At the r2SCAN meta-GGA level, Co₂NpGe₂ (#139) shows a cell volume per atom of 16.2 A^3/atom.
According to r2SCAN meta-GGA, ZrAuZn2 (Cmcm) has a cell volume per atom of 16.9 A^3/atom.
According to r2SCAN meta-GGA, RhNi₂Co (#119) has a cell volume per atom of 11.6 A^3/atom.
According to r²SCAN+rVV10, TlK₃Br₆ (#14) has a cell volume per atom of 34.1 A^3/atom.
At the r2SCAN meta-GGA level, Rh₁₂Mg₂B₇ (#174) shows a cell volume per atom of 11.8 A^3/atom.
According to r2SCAN meta-GGA, AlIrNiTa (#119) has a cell volume per atom of 14.3 A^3/atom.
According to r2SCAN meta-GGA, Y8C3NS4 (R-3m) has a cell volume per atom of 18.6 A^3/atom.
According to r2SCAN meta-GGA, Sr4Nb5O15 (C2/m) has a cell volume per atom of 13.4 A^3/atom.